{"compound": "O substituting for N at the Σ3 (112)[1-10] symmetric tilt grain boundary in rock-salt TiN", "system": "substituting on the most open N site, one solute atom per 0.88 nm²", "method": "DFT (r2SCAN)", "remark": "not checked against measurements", "solute segregation energy, referenced to a substitutional site in bulk TiN (negative values favour segregation) [eV]": -0.50}